DFT results

Hg<sub>2</sub>CdTe<sub>2</sub>S [Cmc2<sub>1</sub>]; HSE06; computed least direct gap: 0.66 eV; computed band gap with spin-orbit coupling: 0.47 eV